r2SCAN+U+rVV10 gives CrTmCl6 [#5] a μ_net without 4f moments of 3 μB per formula unit and a magnetization μ₀M without 4f moments of 0.17 T.
DFT-r2SCAN predicts that Cu2Ni15Ca2 [#166] has a formation energy per atom of -0.04 eV atom⁻¹.
r2SCAN+rVV10 predicts that UPdBa2S6 [#12] has an E above hull of 63 meV per atom, an E_coh of 4.95 eV atom⁻¹, a ρ of 5.45 g/cm³ and a formation energy per atom including spin-orbit coupling of -1.628 eV atom⁻¹.
DFT-r2SCAN gives Cu3Pt4Ti2 [#12] a color coordinate L* of 80, a redness (a*) of 2, a colour coordinate b* of 1 and a chroma in the CIE L*a*b* colour space of 2.
DFT-r2SCAN gives Be8Na6O11 [#2] an energy spacing of the two uppermost valence bands of 0.02 eV.
r2SCAN + spin-orbit coupling gives V2CrO7 [#205] a spin magnetisation of 0.16 T.
r2SCAN shifted to the HSE06 gap predicts that HgCs3H5 [#140] has an index of refraction at 589 nm for light polarized perpendicular to the c-axis of 1.85 and a c-axis refractive index at 589 nm of 1.88.
r2SCAN+rVV10 predicts that NpTlS2F [#11] has a valence band effective density of states Nv at 300 K of 3.4e+20 cm⁻³, a spacing between the uppermost valence band and the next one of like spin of 0.00 eV and an E_VBM − E_VBM(opposite spin) of 0.46 eV.
DFT-r2SCAN gives Y4MgRu2Zn [R-3m] (remark: metallic, and in good metals electrons carry most of the heat) a ratio of bulk modulus to shear modulus of 2.95, a longitudinal wave speed cL of 4.44 km s⁻¹, a transverse wave speed cT of 2.15 km s⁻¹, an average acoustic velocity of 2.41 km s⁻¹, a Debye temperature of 258 K and a theoretical minimum κL of 0.63 W m-1 K-1.
DFT-r2SCAN gives Y2MgCo2 [C2/c] a D(EF) of 0.38 per eV per atom.
DFT-r2SCAN predicts that Ni2AgS3 [#164] has a solar absorptance at zero transmittance of 52 %, a daylight transmittance of a 10 nm film of 25 %, a spectral extent of optical hyperbolicity of 0.00 eV and an average interband ε₂ between 800 and 2500 nm of 19.
DFT-r2SCAN predicts that InPb2LiO6 [#146] has an In 5p PDOS per atom integrated over occupied states of 0.7, an occupied In 5p band centre relative to the VBM of -2.52 eV, an O 2p PDOS per atom integrated over occupied states of 4.9 and an occupied O 2p band centre relative to the VBM of -1.56 eV.
DFT-r2SCAN gives GaAu2 [#11] a D(EF) of 0.31 per eV per atom.
DFT-r2SCAN predicts that Pd4SnSb [Pnma] has a PDOS(EF) of palladium 4d orbitals per eV per atom of Pd of 0.16, a PDOS(EF) of tin 5s orbitals per eV per atom of Sn of 0.054, a PDOS(EF) of tin 5p orbitals per eV per atom of Sn of 0.27, a PDOS(EF) of antimony 5s orbitals per eV per atom of Sb of 0.049 and a PDOS(EF) of antimony 5p orbitals per eV per atom of Sb of 0.34.
DFT-r2SCAN predicts that Ta2Zr3Ge3 [#193] has a Ge 4p PDOS per atom integrated over occupied states of 3.0 and an occupied Ge 4p band center relative to the Fermi level of -3.52 eV.
r2SCAN+rVV10 predicts that C4H8B8N2 [#15] has a shear modulus of elasticity of 6.1 GPa, a Young's modulus E of 15.1 GPa, a Poisson's ratio σ of 0.24, a ρ of 1.29 g/cm³, an incompressibility K of 9.6 GPa and a universal anisotropy index A^U of 0.99.
r2SCAN + spin-orbit coupling gives C3H5F5O2S [P21/c] a spin-splitting energy ΔE (VB) of 0.00 meV, a spin-splitting coefficient αVB of 0.00 eV Å, a CB spin splitting of 0.00 meV and a conduction-band spin-splitting coefficient α of 0.00 eV Å.
r2SCAN+rVV10 shifted to the HSE06 gap gives Np2CeK3Te6 [#12] a refractive index at 589 nm normal to the ab plane of 2.43, a refractive index for 589 nm light polarised parallel to the b-axis of 2.76 and a refractive index along the a axis at 589 nm of 3.08.
r2SCAN+rVV10 predicts that Tl5Se2Br [#140] has an occupied Br 4p band centre relative to the VBM of -3.29 eV.
DFT-r2SCAN gives IrPr3O7 [#63] a DOS effective mass md* of the conduction band of 6.2 m0, a NC (300 K) of 3.9e+20 cm⁻³, an energy of the next same-spin conduction band above the lowest conduction band of 0.00 eV, a valence-band hole effective mass of 5.2 m0, a hole DOS effective mass of 6.8 m0 and a valence band effective density of states Nv at 300 K of 4.5e+20 cm⁻³.
r2SCAN shifted to the HSE06 gap + spin-orbit coupling predicts that PbSr3Se4 [#47] has a refractive index along the a axis at 589 nm of 2.82, a refractive index for 589 nm light polarised parallel to the b-axis of 4.21 and a c-axis refractive index at 589 nm of 2.77.
r2SCAN+U gives CuZnRuO4 [Imma] an average QTAIM atomic volume of Cu of 9.3 Å3, an average QTAIM atomic volume of Zn of 10.8 Å3, an average QTAIM atomic volume of Ru of 10.4 Å3 and an average QTAIM atomic volume of O of 11.5 Å3.
r2SCAN+rVV10 gives AuBiSrSe3 [#11] a Vzz at the Sr nucleus of -1.01 ×10²¹ V/m², a Sr-site field-gradient asymmetry parameter of 0.24, a Sr quadrupolar coupling magnitude of 7.46 MHz, a highest Sr NQR frequency of 1.24 MHz, a Vzz at the Bi nucleus of -13.8 ×10²¹ V/m² and a Bi-site field-gradient asymmetry parameter of 0.38.
r2SCAN + spin-orbit coupling predicts that C12H12Cl3FN4O3S [#1] has a spin-splitting energy ΔE (VB) of 1 meV and a CB spin splitting of 0.00 meV.